Computed values

NaBa4Ta3O12 in Im-3m (+1.5% shear strain between [110] and [001]) was studied in r²SCAN+rVV10, where its theoretical electronic band gap equals 3.5 eV.